First-principles data

DD-r2SCAN gives Co on the Hf site in HZO (space group Pc) (alloy with ordered site occupancies, energetically preferred defect structure taken separately for each charge) (remark: not checked against measurements) a relaxation volume in charge state -3 with the Fermi level at the valence band maximum of 6.3 Å3 and a relaxation volume for q = -3, EF at the CBM of -0.2 Å3. PBEsol predicts that interstitial Ar in diamond cubic Si (space group Fd-3m) (in the lowest form on its migration path) (remark: a rival form or path lies close; the same calculation in r2SCAN missed its lab check) has a defect relaxation volume for q = 0 of 23.3 Å3. r2SCAN predicts that interstitial O in cubic gallium arsenide (lowest-energy structure taken separately for each charge) has a relaxation volume in charge state -2 with the Fermi level at the valence band maximum of 7.7 Å3, a relaxation volume for q = -2, EF at the CBM of -27.8 Å3, a ∂E^f/∂ε_biax, (001) plane, tensile ε > 0, q = -2, EF = VBM of -40 meV/% and a dE_f/dε (uniaxial stress ∥ [110], tensile ε > 0, q = -2, EF = E_VBM) of -20 meV/%. DD-r2SCAN gives C on N's site next to Si on Al's site in wurtzite AlN (space group P63mc) (in its lowest form at each charge) (remark: not checked against measurements) a defect relaxation volume for q = 0 of 0.2 Å3, a dE_f/dε for biaxial strain in the (001) plane, tension positive, q = 0 of -1 meV/%, a lowest slope of formation energy vs. tensile strain among defect orientations, uniaxial stress along [100], charge 0 of -4 meV/% and a strain derivative of the defect formation energy for uniaxial stress along [100] (tensile strain positive), charge state 0, maximum over defect orientations of 6 meV/%.